Calculated properties

| compound | symmetry | case | theory | remark | result | measured |
|---|---|---|---|---|---|---|
| orthorhombic Y₃Ti₂Al₉ | Immm | - | r2SCAN | - | Curie-Weiss temperature θ_CW -197 K | - |
| tetragonal Ba₅MgAu₂ | I4/mcm | - | r2SCAN | - | highest-frequency Au NQR line 44.0 MHz | - |
| OsSb2 | Pnnm | on the r2SCAN structure | G0W0 and the Wannier-Mott model, for the lowest exciton, which may be dark or indirect | estimated for the indirect exciton, with the direct one at 1.06 eV, and with the binding by the Wannier–Mott model | calculated optical gap E_opt 0.69 eV | band gap = 0.2 eV |
| monoclinic Ba₂Pd₆AuP | C2/m | - | r2SCAN | - | electric field gradient asymmetry η at the barium nucleus 0.27; V_zz(Au) -48.0 ×10²¹ V/m²; electric field gradient asymmetry η at the gold nucleus 0.22 | - |
| trigonal Lu₂PbAt₂ | P3̄m1 | - | r²SCAN+rVV10 shifted to the HSE06 gap | - | α_direct at λ = 589 nm 27 per μm | - |
| tetragonal Mn₆Ga₂C | P4/mmm | - | r²SCAN + spin-orbit coupling | - | MAE/V -1.40 MJ/m³; magnetocrystalline anisotropy (MCA) -0.17 meV per magnetic atom | - |
| tetragonal YCoIrGe₂ | I4̄m2 | 193Ir Mössbauer spectroscopy | r2SCAN | - | Ir Mössbauer ΔE_Q -0.54 mm/s; V_zz(Ir) -3.48 ×10²¹ V/m²; electric field gradient asymmetry η at the iridium nucleus 0.02 | - |
| tetragonal TaAu | P4/nmm | - | r2SCAN | - | V_zz(Au) -4.71 ×10²¹ V/m²; electric field gradient asymmetry η at the gold nucleus 0.00 | - |
| orthorhombic ScTiIn | Cmcm | - | r²SCAN + spin-orbit coupling | - | MAE/V 0.027 MJ/m³; magnetocrystalline anisotropy (MCA) 0.011 meV per magnetic atom | - |
| monoclinic Ca₄PtAg₃ | Pm | - | r2SCAN | - | V_zz(Pt) 10.4 ×10²¹ V/m²; electric field gradient asymmetry η at the platinum nucleus 0.49 | - |
| orthorhombic barium titanate (BaTiO₃) | Amm2 | native O interstitial, defect formation energy minimized over growth conditions | r²SCAN with HSE06 band edges | By its imaginary polar vibration the perfect crystal would distort at 0 K, and these numbers are for the undistorted form | ΔH_f (E_F = E_VBM + E_g/2) 2.83 eV | - |
| orthorhombic La₂Ir₂Ga | Immm | - | r2SCAN | - | V_zz(Ir) 36.3 ×10²¹ V/m²; electric field gradient asymmetry η at the iridium nucleus 0.70 | - |
| C2/c ZnSiO3(100) on P21/m ZrS3(001) | - | - | r²SCAN+rVV10 | - | ideal work of separation (W_sep) 0.33 J/m^2 | - |
| MnCl2·H2O | Pnma | - | r²SCAN + spin-orbit coupling | - | μ_orb of Mn (spins ∥ b) 0.003 μ_B; Mn orbital moment for magnetization along the a axis 0.004 μ_B | - |
| rhombohedral YInSe₂ | R3̄m | conduction electrons | HSE06 + spin-orbit coupling | - | peak thermoelectric power factor per relaxation time at 300 K 31 ×10¹⁰ W/(m K² s); peak thermoelectric power factor per relaxation time at 600 K 78 ×10¹⁰ W/(m K² s); peak thermoelectric power factor per relaxation time at 900 K 120 ×10¹⁰ W/(m K² s) | - |
| Ca₂In/SiGe(110) Schottky contact | - | - | r2SCAN | - | interface energy per unit area -0.06 J/m^2 | - |
| monoclinic BiAsSe₃ | P2₁/m | hole transport | HSE06 + spin-orbit coupling | - | Seebeck coefficient at 300 K and a carrier concentration of 1e+21 cm⁻³ 37 μV/K | - |
| Mn2InGaO6 | R3 | - | r²SCAN + spin-orbit coupling | - | MAE/V 0.051 MJ/m³; magnetocrystalline anisotropy (MCA) 0.017 meV per magnetic atom | - |
| tetragonal La₂HfIr₄Si₃ | P4̄m2 | - | r2SCAN | - | V_zz(Hf) 13.1 ×10²¹ V/m² | - |
| PdPtGa | Pnma | - | r2SCAN | - | V_zz(Pt) 6.86 ×10²¹ V/m²; electric field gradient asymmetry η at the platinum nucleus 0.11 | - |
| Ca2PaIr2 | C2/c | - | r2SCAN | - | V_zz(Ir) 18.8 ×10²¹ V/m²; electric field gradient asymmetry η at the iridium nucleus 0.87 | - |
| tetragonal Ti₅Nb₂Pt | I4/mmm | - | r2SCAN | - | V_zz(Pt) 1.92 ×10²¹ V/m²; electric field gradient asymmetry η at the platinum nucleus 0.00 | - |
| Pm3̄m YPd₃(110)/Pnma lanthanum lutetium oxide (100) interface | - | - | r²SCAN+rVV10 | - | interfacial dipole 0.87 eV | - |
| K2NiF4-type dicalcium silicate | - | native Si interstitial, defect formation energy minimized over growth conditions | r²SCAN with HSE06 band edges | - | E_form at the VBM (q = +3) -1.71 eV; E_form at the VBM (q = +2) 1.09 eV | - |
| trigonal Sb₄SiTe₇ | P3̄m1 | hole transport | HSE06 + spin-orbit coupling | - | Seebeck coefficient at 300 K and a carrier concentration of 1e+21 cm⁻³ 6 μV/K | - |
| monoclinic NaAu(IO₃)₄ | P2₁/c | 197Au Mössbauer spectroscopy | r2SCAN | - | Au Mössbauer ΔE_Q 0.72 mm/s; V_zz(Au) 6.73 ×10²¹ V/m²; electric field gradient asymmetry η at the gold nucleus 0.09 | - |
| monoclinic Sr₂ZnSnN | P2₁/m | - | r²SCAN+rVV10 | - | T_vis of a 10 nm film 42 % | - |
| VFeCoRu | Pmmm | - | r²SCAN + spin-orbit coupling | - | μ_orb of Fe (spins ∥ b) 0.065 μ_B; μ_orb of Ru (spins ∥ b) 0.005 μ_B; Fe orbital moment for magnetization along the a axis 0.060 μ_B; Ru orbital moment for magnetization along the a axis 0.004 μ_B | - |
| tetragonal Cu₂HgO₄ | I4₁/a | native Hg interstitial, in equilibrium with the host's decomposition products | r²SCAN with HSE06 band edges | further charges may be stable | ΔH_f (E_F = E_VBM + E_g/2) 2.40 eV | - |
| orthorhombic CaAuInGa | Cmc2₁ | 197Au Mössbauer spectroscopy | r2SCAN | - | Au Mössbauer ΔE_Q -0.90 mm/s; V_zz(Au) -8.29 ×10²¹ V/m²; electric field gradient asymmetry η at the gold nucleus 0.36 | - |
| o-zirconium(IV) nitride | - | O on the N site, 4c lattice site at (0.01, 0.25, 0.77) in reduced coordinates | r²SCAN with HSE06 band edges | further charges may be stable | (+/0) thermodynamic transition level above the valence band edge 1.98 eV | - |
| orthorhombic CrAlB₄ | Immm | - | r²SCAN + spin-orbit coupling | - | MAE/V 0.053 MJ/m³; magnetocrystalline anisotropy (MCA) 0.016 meV per magnetic atom | - |